PBEsol ΔSCF on r²SCAN geometries gives a vacancy on the O sublattice neighboring Hf-site Zr in monoclinic HfO2 in #14 (charge 0, on the O site with 4 Hf at 2.14 to 2.25 Å, atom: Hf with 6 O at 2.05 to 2.21 Å, 2.1 Å from the defect) (remark: such values missed their lab check, which had only other elements; the frozen core may make Hf's shifts 10 to 20% too large) a Hf 4f core-level shift relative to the perfect crystal of -0.43 eV.

rev-vdW-DF2 gives CH2CHCH(ads) → CHCHCH(ads) + H(ads) on Ni-terminated δ-Ni2Si(100) (axes b < a < c) (remark: this method missed its lab check) a forward barrier E_a,fwd, referenced to the adsorbed reactant of 0.55 eV.

ωB97M-V//r²SCAN+rVV10 predicts that the reaction Hf* + 4 F* + 4 Si(CH3)3(OCH3)(g) → Hf vacancy + Hf(OCH3)4(g) + 4 SiF(CH3)3(g) at a top Hf atom (originally bonded to already come out onto the surface, 6.3 Å from its site, and has 6 F) on fluorinated monoclinic HfO2(-111) surface at a F coverage of 18.3 nm⁻² (reconstructed surface, 1.31 nm² cell) (remark: r2SCAN+rVV10 missed its lab check on which materials etch; the surface has many rebuilt forms, and lower ones may exist; the surface is metastable, as it has a lower form) has an overall reaction energy per atom removed of 2.66 eV.

r²SCAN+rVV10//rev-vdW-DF2 gives the reaction cyclo[CCHCHCHCH]* → cyclo[CCCHCHCH]* + H* on Si-terminated C49-TiSi2(021) (axes a < c < b) (remark: the same calculation in rev-vdW-DF2 missed its lab check) a forward barrier E_a,fwd, referenced to the adsorbed reactant of 0.28 eV.

hybrid DFT (HSE06) gives a vacancy on the In sublattice in InP (charge -2, spin 1/2, about C3v symmetry, nucleus: P with 3 In at 2.51 to 2.53 Å, 4.0 Å from the atom with the most spin, mean of 3 alike) an atomic spin population (Voronoi partitioning) of 0.017 electrons, a site-projected net spin of s character (PAW sphere) of 0.002 electrons and a local p-channel spin population (PAW-sphere projection) of 0.008 electrons.

DFT (r2SCAN) predicts that an O atom (neighbours Ga at 1.88 Å (which has 4 O), Zn at 1.96 Å (4 O), In at 2.06 Å (6 O)) in amorphous mixed oxide of indium, gallium and zinc in the atomic proportions 2:2:1 (pristine, quenched model 4) (remark: not checked against measurements; a learned potential made the glass) has a ΔE_B(O 1s, initial state) with respect to the pristine-film O average of -0.79 eV.

optB88-vdW//rev-vdW-DF2 predicts that the reaction ring-C6* → chain-C6* on Al-terminated Al3Ta(110) (chain-C6: a chain of bare carbon atoms, ring-C6: a ring of bare carbon atoms) (remark: the same calculation in rev-vdW-DF2 missed its lab check; the surface itself rearranges) has a forward barrier E_a,fwd, referenced to the adsorbed reactant of 0.93 eV.

ωB97M-V/SMD//B3LYP-D4 predicts that the aqueous cleavage of the Si-Si bond of Si(OSiH3)(SiH3)(OH)-SiH3 (a cluster model of silicon with oxygen) by F⁻ (3 further explicit waters, etchant at 1 mol/L, an alternative to the lowest path found, associative path) (remark: this method missed its lab check) has an activation free energy at 25 °C (largest rise from the reactants or any earlier minimum) of 48.5 kJ/mol.

a collision-limit estimate on r²SCAN-D4//PBE0-D3(BJ) predicts that the gas-phase reaction TaF4(NCO) → TaF4 + NCO (remark: not checked against measurements) has an upper bound on log10(k∞/s⁻¹) at 200 °C of -29.6, an upper bound on log10(k∞/s⁻¹) at 300 °C of -21.1 and an upper bound on log10(k∞/s⁻¹) at 400 °C of -15.2.

rev-vdW-DF2//r²SCAN+rVV10 gives the reaction EtOH → OEt* + H* (by O-H scission; EtOH = ethanol) on bare Cu(111) (0.88 nm² cell) (remark: r2SCAN+rVV10 missed its lab check on barriers) an E_TS − E_IS, with the adsorbed state as initial state (IS) of 1.17 eV and a ΔE‡ relative to the separated reactants of 0.71 eV.

r²SCAN+rVV10 with HSE06 band edges predicts that In-site As in InSb (chemical potentials referenced to the elemental phases) (remark: an unsure finite-size correction; a lower state may be missing; not checked against measurements) has a formation energy ΔE_f with the Fermi level at the center of the bandgap of 1.53 eV and a preferred defect charge q with the electron chemical potential at mid-gap of 1 e.

rev-vdW-DF2 gives the band of the C-O stretch of CO bonded to Mo (the lower in wavenumber of 2 such; 4 modes per cell) at the reacting site after the step Mo(CO)6 → Mo(CO)5* + CO on SiO2(101) (α-cristobalite, 4.9 single silanols/nm²) (lateral cell size 1.6 nm²) (remark: the product may have lower forms) a mean internuclear distance r of the bonds taking part in the stretch of 1.159 Å.

DFT (r2SCAN) gives an O atom (bonded to 2 In and 2 Zn; 2.28 Å from the defect) at an O vacancy (charge +2; the missing O was bonded to 1 In, 1 Ga and 2 Zn; nearest metals Zn at 2.0 Å, Zn at 2.3 Å, In at 2.6 Å, Ga at 2.9 Å and Ga at 3.2 Å) in amorphous mixed oxide of indium, gallium and zinc in the atomic proportions 5:1:3 (remark: such values missed their lab check; a learned potential made the glass; includes a lasting rearrangement of the glass) a ¹⁷O C_Q of -1.56 MHz and a η_Q of 0.25.

PBEsol + Boltzmann transport with a constant mean free path gives Lu2ReC2 in #62 (relaxed using the r2SCAN functional, b the shortest axis and c the longest) (remark: the same calculation in r2SCAN missed its lab check) an ordinary Hall effect (OHE) coefficient in a weak a-axis magnetic field at 295 K (negative for electrons) of -3.02 ×10⁻¹⁰ m³/C, an ordinary low-field Hall coefficient R_H for B ∥ b at 295 K (negative for electrons) of 14.2 ×10⁻¹⁰ m³/C, a 295 K low-field ordinary Hall coefficient (B along c, electrons negative, holes positive) of -1.80 ×10⁻¹⁰ m³/C and an ordinary Hall coefficient R_0 in the weak-field limit at 295 K, averaged over directions (negative for electron-like carriers) of 3.11 ×10⁻¹⁰ m³/C.

r²SCAN+rVV10 gives MoCl5 adsorbed on a full inhibitor layer of acetic acid (bound by AcOH → C2H3O2* + ½ H2; 7.6 per nm²), less one molecule per cell, on clean Ru(0001) (lateral cell area: 1.57 nm²) (remark: not checked against measurements; the adsorbed precursor is ionized, so this holds only at about one per cell) a non-dissociative adsorption energy (negative if bound) of -1.88 eV.

HSE06 on r²SCAN geometries (VASP) gives N on As's site at the antiphase boundary on (110) in GaAs in F-43m (after sliding sideways from the ideal structure, charge 0) (remark: not checked against measurements; the reference site may not be converged) a ΔE_seg (site adjacent to the fault plane, nearest position, negative = segregation favored) of 0.363 eV and a minimum segregation energy among sites near the fault, negative if attractive of -0.194 eV.